DFT results

Formula  Symmetry  experiment  Theory  K$_{0}$ [GPa]
titanite-type CaSi$_{2}$O$_{5}$  C2/c  bulk modulus = 178.2 GPa (titanite A2/a, isothermal, A2/a phase stable above about 0.2 GPa, K' fixed at 4, high-pressure X-ray diffraction)  r2SCAN  181
hexagonal Zr$_{4}$InC$_{2}$Sb  P$\bar{6}$m2  -  r2SCAN  132
orthorhombic LaCo$_{2}$Al$_{5}$  Immm  -  r2SCAN  97
Ba2OSe  Pmn21  -  r²SCAN+rVV10  49